Calculated properties

DFT-r2SCAN run on trigonal In3AlN3As [No. 156], Sn atom occupying an As lattice site, 1/4 substitution finished: substitution energy E_sub = 2.30 eV
DFT-HSE06 run on benitoite-type BaSi4O9, Co atom occupying a Si lattice site (6-fold site), 1/8 substitution finished: substitution energy E_sub = 7.11 eV
PET-OMat-S (machine-learned potential) run on rock-salt scandium monosulfide, Co atom occupying a Sc lattice site, 1/16 substitution finished: substitution energy E_sub = 2.19 eV
DFT (LDA) run on tetragonal ordered Ga0.4Al0.6N [No. 119], Sn atom occupying an Al lattice site (site 1 of 2), 1/15 substitution (remark: doubtful: it includes the strain energy of another functional's geometry) finished: substitution energy E_sub = 5.42 eV
mBEEF run on cubic YbNi4Cd [No. 216], Cu atom occupying a Ni lattice site, 1/16 substitution (remark: doubtful: it includes the strain energy of another functional's geometry) finished: substitution energy E_sub = -0.11 eV
DFT-HSE06 run on hexagonal Y6PtIn2 [No. 189], Ge atom occupying an In lattice site, 1/6 substitution finished: substitution energy E_sub = -0.52 eV
PET-OMat-S (machine-learned potential) run on ZnTiSiO5 [Cc], Bi substituting for Si, 1 in 4 finished: substitution energy E_sub = 6.92 eV
DFT-HSE06 run on Ba2Ti6O13 [C2/m], Y substituting for Ti (site 3 of 3), 1 in 12 finished: substitution energy E_sub = -0.80 eV
DFT (LDA) run on orthorhombic In5GaP3As3 [No. 25], N atom occupying a P lattice site (site 3 of 3), 1/6 substitution (remark: doubtful: it includes the strain energy of another functional's geometry) finished: substitution energy E_sub = 0.77 eV
vdW-DF run on La8SbP3Te4 [R-3m], Se substituting for P, 1 in 6 (remark: doubtful: it includes the strain energy of another functional's geometry) finished: substitution energy E_sub = -0.55 eV
r2SCAN+D3(BJ) run on hexagonal Ru2B3 [No. 194], Al atom occupying a B lattice site (6-fold site), 1/24 substitution finished: substitution energy E_sub = 1.57 eV
PET-OMat-S (machine-learned potential) run on monoclinic Sr2Rh2Ga3 [No. 12], Pd atom occupying a Rh lattice site, 1/8 substitution finished: substitution energy E_sub = -0.23 eV
AM05 run on orthorhombic Pb5SSe2Te2 [No. 42], Sb atom occupying a Te lattice site (site 1 of 2), 1/6 substitution (remark: doubtful: it includes the strain energy of another functional's geometry) finished: substitution energy E_sub = 1.12 eV
DFT-PBEsol run on CdGa2O4 [Ama2], N substituting for O (site 1 of 3), 1 in 24 finished: substitution energy E_sub = 4.74 eV
GAM run on C11b molybdenum digermanide, As atom occupying a Ge lattice site, 1/18 substitution (remark: doubtful: it includes the strain energy of another functional's geometry) finished: substitution energy E_sub = 0.70 eV
SevenNet-l3i5 (machine-learned potential) run on tetragonal TiCuAl [No. 107], Zn atom occupying a Cu lattice site, 1/9 substitution finished: substitution energy E_sub = 0.17 eV
r2SCAN+D3(BJ)-ATM run on zinc-blende ZnS [No. 216], Pt atom occupying a Zn lattice site, 1/16 substitution finished: substitution energy E_sub = 3.45 eV
DFT-r2SCAN run on monoclinic In6NPAs4 [No. 6], Si atom occupying an As lattice site (site 2 of 4), 1/8 substitution finished: substitution energy E_sub = 1.74 eV
DFT-PBEsol run on Fe5Si3 [P63/mcm], V substituting for Fe (8-fold site), 1 in 20 finished: substitution energy E_sub = 0.54 eV
DFT-HSE06 run on tetragonal LaAu2Ge2 [No. 139], Cu atom occupying an Au lattice site, 1/10 substitution finished: substitution energy E_sub = 0.03 eV
DFT-PBEsol run on monoclinic Sr2LaInTe4 [No. 10], I atom occupying a Te lattice site (next to 2 In, 1 La and 3 Sr), 1/16 substitution finished: substitution energy E_sub = -0.29 eV
DFT-r2SCAN run on tetragonal Mg2ZrTiO6 [No. 99], In atom occupying a Ti lattice site, 1/4 substitution finished: substitution energy E_sub = 7.54 eV
DFT-PBEsol run on TiCu6GeSe8 [I-4m2], Te substituting for Se (next to 3 Cu and 1 Ti), 1 in 16 finished: substitution energy E_sub = 0.45 eV
DFT (LDA) run on rhombohedral Al7P4As3 [No. 146], S atom occupying a P lattice site (site 2 of 2), 1/12 substitution (remark: doubtful: it includes the strain energy of another functional's geometry) finished: substitution energy E_sub = -0.04 eV
OFR2 run on InNbO4 [P2/c], Ge substituting for Nb, 1 in 4 (remark: doubtful: it includes the strain energy of another functional's geometry) finished: substitution energy E_sub = 6.28 eV
DFT-PBEsol run on orthorhombic La2HfO5 [No. 63], Y atom occupying a La lattice site, 1/8 substitution finished: substitution energy E_sub = -0.35 eV
BEEF-vdW run on tetragonal CoNi3Cu4 [No. 115], Pt atom occupying a Co lattice site, 1/4 substitution (remark: doubtful: it includes the strain energy of another functional's geometry) finished: substitution energy E_sub = -0.62 eV
OFR2 run on Au2Ag [Fddd], Cd substituting for Ag, 1 in 8 (remark: doubtful: it includes the strain energy of another functional's geometry) finished: substitution energy E_sub = -0.37 eV
r2SCAN+D3(BJ)+SOC run on Ga4AlP2Sb3 [R3m], Cd substituting for Ga (site 3 of 4), 1 in 16 (remark: doubtful: it includes the strain energy of another functional's geometry) finished: substitution energy E_sub = 0.29 eV
r2SCAN+rVV10 run on hexagonal Hf6MnAs2 [No. 189], Si atom occupying an As lattice site, 1/6 substitution (remark: doubtful: it includes the strain energy of another functional's geometry) finished: substitution energy E_sub = 0.70 eV
DFT-HSE06 run on VCo3 [Pm-3m], Al substituting for Co, 1 in 24 finished: substitution energy E_sub = -1.27 eV
DFT-PBEsol run on cubic V2WFe [No. 225], Mn atom occupying a vanadium lattice site, 1/16 substitution finished: substitution energy E_sub = 0.69 eV